1. Ca$_3$Cr$_4$O$_8$Sr in Pmm2: r2SCAN+U ΔH$_f$ -2.53 eV per atom